tetragonal Pt₂Si in I4/mmm, +3.6% biaxial strain parallel to (100) by WC → D(E) averaged from about 0.2 eV below to about 0.2 eV above EF 0.257 states/eV per atom, Fermi-surface average of vF 10.86 10⁵ m/s, elastic strain energy 24.39 meV atom⁻¹, ⟨σ∥⟩ (tension positive) 6.229 GPa
tetragonal CoPtNi₂Si₄ in I4mm, -2.4% biaxial strain parallel to (001) by DFT (r2SCAN) → D(E) averaged from about 0.2 eV below to about 0.2 eV above EF 0.293 states/eV per atom, elastic strain energy 14.82 meV atom⁻¹, ⟨σ∥⟩ (tension positive) -8.722 GPa
YB6 in Pm-3m, +2% biaxial strain in the (110) plane, other dimensions held by MVS → D(E) averaged from about 0.2 eV below to about 0.2 eV above EF 0.119 states/eV per atom
Nb5Se4 in I4/m, on the lattice of Hf5Se4 by hybrid DFT (HSE06) → D(E) averaged from about 0.2 eV below to about 0.2 eV above EF 0.400 states/eV per atom
hexagonal Mo₄AlGeC₂ in P-6m2 by DFT (r2SCAN) → D(E) averaged from about 0.2 eV below to about 0.2 eV above EF 0.540 states/eV per atom
hexagonal Hf₃PtCu₂Zn₃ in P-62m by DFT (PBEsol) → D(E) averaged from about 0.2 eV below to about 0.2 eV above EF 0.826 states/eV per atom
hexagonal ScTe in P6₃/mmc, +2% biaxial strain parallel to (0001) by DFT (PBEsol) → D(E) averaged from about 0.2 eV below to about 0.2 eV above EF 0.558 states/eV per atom, elastic strain energy 4.668 meV atom⁻¹, ⟨σ∥⟩ (tension positive) 1.584 GPa
trigonal Ti₂Ni₄ZnAl in P-3m1, under uniaxial strain of -3.6% in the [1-100] direction by BEEF-vdW → D(E) averaged from about 0.2 eV below to about 0.2 eV above EF 0.803 states/eV per atom, elastic strain energy 9.170 meV atom⁻¹, stress along the uniaxial loading direction (positive for tension) -5.944 GPa
monoclinic ZrVS₃Se in Pm by DFT (LDA) → D(E) averaged from about 0.2 eV below to about 0.2 eV above EF 0.578 states/eV per atom, spin polarisation near the Fermi level 81.47 %, maximum atom-resolved spin moment 0.972 μ_B
trigonal Ti₄Si₂CN in P-3m1 by optB88-vdW → D(E) averaged from about 0.2 eV below to about 0.2 eV above EF 0.432 states/eV per atom
monoclinic TaMo₂S₄ in C2/m, in the unit cell of VMo₂S₄ by MS-PBEl → D(E) averaged from about 0.2 eV below to about 0.2 eV above EF 0.464 states/eV per atom
tetragonal Ta₇Ru in I4/mmm by PBEsol+SOC → D(E) averaged from about 0.2 eV below to about 0.2 eV above EF 0.872 states/eV per atom
TbTe in Fm-3m, +1% biaxial strain in the (110) plane by LDA (VWN) → D(E) averaged from about 0.2 eV below to about 0.2 eV above EF 7.692 states/eV per atom, Fermi-surface average of vF 0.446 10⁵ m/s, spin polarisation near the Fermi level -94.67 %, maximum atom-resolved spin moment 5.595 μ_B
Sr2TiRuO6 in Fm-3m by LAK → D(E) averaged from about 0.2 eV below to about 0.2 eV above EF 0.237 states/eV per atom, spin polarisation near the Fermi level -100 %, maximum atom-resolved spin moment 1.490 μ_B
tetragonal LuOs₂Ge₂ in I4/mmm by DFT (PBEsol) → D(E) averaged from about 0.2 eV below to about 0.2 eV above EF 0.633 states/eV per atom, Voigt–Reuss–Hill shear modulus 58.34 GPa, isotropic Young's modulus in the Voigt–Reuss–Hill (VRH) scheme 157.0 GPa, elastic constant C11 229.7 GPa, elastic constant C12 114.5 GPa, elastic constant C13 148.8 GPa
rhombohedral ScTi₂FeO₆ in R3 by DFT (r2SCAN) → D(E) averaged from about 0.2 eV below to about 0.2 eV above EF 0.270 states/eV per atom, spin polarisation near the Fermi level -99.81 %, maximum atom-resolved spin moment 3.648 μ_B
cubic Nb₃Se in Pm-3n by DFT (PBEsol) → D(E) averaged from about 0.2 eV below to about 0.2 eV above EF 0.556 states/eV per atom, Voigt–Reuss–Hill shear modulus 82.79 GPa, isotropic Young's modulus in the Voigt–Reuss–Hill (VRH) scheme 215.3 GPa, elastic constant C11 289.2 GPa, elastic constant C12 125.0 GPa, elastic constant C44 83.26 GPa
orthorhombic VTiTaGe₃ in Imm2 by LAK → D(E) averaged from about 0.2 eV below to about 0.2 eV above EF 0.707 states/eV per atom
tetragonal La₂PdZnSb₂O₂ in P-4m2, in the unit cell of La₂PdZnAs₂O₂ by LAK → D(E) averaged from about 0.2 eV below to about 0.2 eV above EF 0.390 states/eV per atom
Ta₂GaC MAX phase, -1% biaxial strain parallel to (0001) by DFT (LDA) → D(E) averaged from about 0.2 eV below to about 0.2 eV above EF 0.378 states/eV per atom
monoclinic InHfTi₂N₄ in P2/m, [001]–[010] shear strain: +4.5% by DFT (LDA) → D(E) averaged from about 0.2 eV below to about 0.2 eV above EF 0.484 states/eV per atom
Y2C electride in R-3m, +2.25% shear strain between [11-20] and [0001] by mBEEF → D(E) averaged from about 0.2 eV below to about 0.2 eV above EF 0.696 states/eV per atom, Fermi-surface average of vF 2.130 10⁵ m/s
trigonal TiMoTaC₃ in P3m1, under uniaxial strain of -3% in the [0001] direction, other dimensions fixed by M11-L → D(E) averaged from about 0.2 eV below to about 0.2 eV above EF 0.408 states/eV per atom
rhombohedral Ir₃Ge₄ in R-3m by r2SCAN-L → D(E) averaged from about 0.2 eV below to about 0.2 eV above EF 0.347 states/eV per atom